Relaxed structures from a DFT study of CH3CO adsorbed on Ir(100)

They can include metastable forms and reference structures, such as a clean host or a free molecule. Learned potentials proposed many of the starting structures, and made any amorphous part.

A slab (C2H3Ir80O), relaxed in rev-vdW-DF2 with the first 48 atoms held:
86
Lattice="10.9144 0 0 0 10.9144 0 0 0 25" pbc="T T F"
Ir 0 0 6
Ir 2.729 0 6
Ir 5.457 0 6
Ir 8.186 0 6
Ir 0 2.729 6
Ir 2.729 2.729 6
Ir 5.457 2.729 6
Ir 8.186 2.729 6
Ir 0 5.457 6
Ir 2.729 5.457 6
Ir 5.457 5.457 6
Ir 8.186 5.457 6
Ir 0 8.186 6
Ir 2.729 8.186 6
Ir 5.457 8.186 6
Ir 8.186 8.186 6
Ir 1.364 1.364 7.929
Ir 4.093 1.364 7.929
Ir 6.822 1.364 7.929
Ir 9.55 1.364 7.929
Ir 1.364 4.093 7.929
Ir 4.093 4.093 7.929
Ir 6.822 4.093 7.929
Ir 9.55 4.093 7.929
Ir 1.364 6.822 7.929
Ir 4.093 6.822 7.929
Ir 6.822 6.822 7.929
Ir 9.55 6.822 7.929
Ir 1.364 9.55 7.929
Ir 4.093 9.55 7.929
Ir 6.822 9.55 7.929
Ir 9.55 9.55 7.929
Ir 0 0 9.859
Ir 2.729 0 9.859
Ir 5.457 0 9.859
Ir 8.186 0 9.859
Ir 0 2.729 9.859
Ir 2.729 2.729 9.859
Ir 5.457 2.729 9.859
Ir 8.186 2.729 9.859
Ir 0 5.457 9.859
Ir 2.729 5.457 9.859
Ir 5.457 5.457 9.859
Ir 8.186 5.457 9.859
Ir 0 8.186 9.859
Ir 2.729 8.186 9.859
Ir 5.457 8.186 9.859
Ir 8.186 8.186 9.859
Ir 1.378 1.35 11.835
Ir 6.808 1.35 11.835
Ir 4.093 1.376 11.823
Ir 9.55 1.365 11.814
Ir 1.362 4.09 11.812
Ir 4.093 4.101 11.817
Ir 6.824 4.09 11.812
Ir 9.55 4.092 11.818
Ir 1.355 6.812 11.81
Ir 4.093 6.827 11.825
Ir 6.83 6.813 11.81
Ir 9.55 6.824 11.824
Ir 1.362 9.544 11.815
Ir 6.824 9.543 11.816
Ir 9.55 9.543 11.82
Ir 4.093 9.564 11.81
Ir 0 2.731 13.639
Ir 2.726 2.746 13.639
Ir 5.46 2.746 13.638
Ir 8.186 2.731 13.639
Ir 0.003 5.456 13.637
Ir 2.725 5.457 13.638
Ir 5.461 5.457 13.638
Ir 8.183 5.456 13.637
Ir 0.009 8.178 13.641
Ir 8.177 8.178 13.642
Ir 8.202 10.913 13.636
Ir 10.899 10.913 13.636
Ir 2.664 0.016 13.695
Ir 5.522 0.017 13.694
Ir 2.751 8.204 13.703
Ir 5.435 8.204 13.704
C 4.093 8.933 15.139
O 4.093 10.342 15.168
H 4.097 7.284 16.522
C 4.092 8.38 16.537
H 3.197 8.734 17.074
H 4.982 8.743 17.078

A slab (C2H3Ir80O), relaxed in rev-vdW-DF2 with the first 48 atoms held:
86
Lattice="10.9144 0 0 0 10.9144 0 0 0 25" pbc="T T F"
Ir 0 0 6
Ir 2.729 0 6
Ir 5.457 0 6
Ir 8.186 0 6
Ir 0 2.729 6
Ir 2.729 2.729 6
Ir 5.457 2.729 6
Ir 8.186 2.729 6
Ir 0 5.457 6
Ir 2.729 5.457 6
Ir 5.457 5.457 6
Ir 8.186 5.457 6
Ir 0 8.186 6
Ir 2.729 8.186 6
Ir 5.457 8.186 6
Ir 8.186 8.186 6
Ir 1.364 1.364 7.929
Ir 4.093 1.364 7.929
Ir 6.822 1.364 7.929
Ir 9.55 1.364 7.929
Ir 1.364 4.093 7.929
Ir 4.093 4.093 7.929
Ir 6.822 4.093 7.929
Ir 9.55 4.093 7.929
Ir 1.364 6.822 7.929
Ir 4.093 6.822 7.929
Ir 6.822 6.822 7.929
Ir 9.55 6.822 7.929
Ir 1.364 9.55 7.929
Ir 4.093 9.55 7.929
Ir 6.822 9.55 7.929
Ir 9.55 9.55 7.929
Ir 0 0 9.859
Ir 2.729 0 9.859
Ir 5.457 0 9.859
Ir 8.186 0 9.859
Ir 0 2.729 9.859
Ir 2.729 2.729 9.859
Ir 5.457 2.729 9.859
Ir 8.186 2.729 9.859
Ir 0 5.457 9.859
Ir 2.729 5.457 9.859
Ir 5.457 5.457 9.859
Ir 8.186 5.457 9.859
Ir 0 8.186 9.859
Ir 2.729 8.186 9.859
Ir 5.457 8.186 9.859
Ir 8.186 8.186 9.859
Ir 1.376 1.35 11.836
Ir 4.081 1.35 11.836
Ir 6.82 1.37 11.81
Ir 9.552 1.37 11.81
Ir 1.364 4.093 11.816
Ir 4.093 4.093 11.816
Ir 6.823 4.095 11.818
Ir 9.549 4.095 11.818
Ir 1.363 6.822 11.819
Ir 4.095 6.822 11.819
Ir 6.821 6.82 11.816
Ir 9.551 6.821 11.817
Ir 1.363 9.549 11.833
Ir 4.094 9.549 11.833
Ir 6.821 9.55 11.816
Ir 9.551 9.55 11.816
Ir 5.481 0.006 13.634
Ir 8.186 0.002 13.633
Ir 10.89 0.006 13.634
Ir 0 2.732 13.639
Ir 5.457 2.732 13.639
Ir 8.186 2.728 13.637
Ir 2.729 2.753 13.642
Ir 0.001 5.457 13.639
Ir 2.729 5.457 13.639
Ir 5.457 5.457 13.639
Ir 8.186 5.459 13.639
Ir 5.47 8.185 13.639
Ir 8.186 8.185 13.636
Ir 10.902 8.185 13.639
Ir 2.729 0.048 13.725
Ir 2.729 8.179 13.733
C 2.733 8.905 15.575
O 2.729 10.166 15.695
H 1.945 7.328 16.779
C 2.75 8.075 16.821
H 3.701 7.521 16.863
H 2.646 8.711 17.711
